Computed values

crystal  case  method  remark  energy change on reactant adsorption (adsorbed minus separated) [eV]  final-state energy referenced to the separated reactants [eV]
otherwise passivated Si(110):H surface  reaction SiF4(g) → SiF3* + F* (dissociative adsorption) at two bonded surface atoms (bare Si and bare Si), simulation box cross-sectional area: 1.25 nm2  r2SCAN+rVV10  not checked against measurements  -0.26  -1.95